First-principles data

Calculations on GaMoO6Rh [P42nm, tetragonal] with r²SCAN yield a shear modulus of 86.5 GPa, a Young's modulus of 230 GPa, a Poisson ratio of 0.33, a density of 6.39 g/cm³, a hydrostatic bulk modulus of 229 GPa and a universal anisotropy index of 2.5.
With r2SCAN+rVV10, we obtain for Y4SbTe3 [Cmmm] a volume of 29.1 Å³/atom.
Calculations on CaAlAs [Pnma] with r²SCAN yield a mean Bader basin volume (Ca) of 14.6 Å³, a mean Bader basin volume (Al) of 17.9 Å³ and a mean Bader basin volume (As) of 38.7 Å³.
With r²SCAN, we obtain for Au4Hf [I4/m, tetragonal] an elastic constant (C16) of 5.7 GPa.
Calculations on CoNiP2S6 [C2, monoclinic] with r2SCAN+rVV10 yield an elastic constant (C11) of 146 GPa, an elastic constant (C12) of 40.9 GPa, an elastic constant (C13) of 6.8 GPa, an elastic constant (C22) of 148 GPa, an elastic constant (C23) of 7.4 GPa and an elastic constant (C33) of 37.7 GPa.
Calculations on F10Se2Sr [C2/c, monoclinic] with r2SCAN+rVV10 yield a formation energy of -2.40 eV/atom.
Calculations on NiSO3·6H2O [R3, rhombohedral] with r2SCAN+U+rVV10 yield an energy above hull of 28 meV/atom and a density of 2.08 g/cm³. In the lab, it shows a density of 2.027 g/cm³ (hexagonal, flotation).
Calculations on GaIn5La6 [Cmmm, orthorhombic] with r²SCAN yield an electrons per atom (filled shells, In 5p) of 1.9, a band centre from the Fermi level (filled shells, In 5p) of -1.47 eV, an electrons per atom (filled shells, Ga 4s) of 1.3, a band centre from the Fermi level (filled shells, Ga 4s) of -5.84 eV, an electrons per atom (filled shells, Ga 4p) of 2.0 and a band centre from the Fermi level (filled shells, Ga 4p) of -1.38 eV.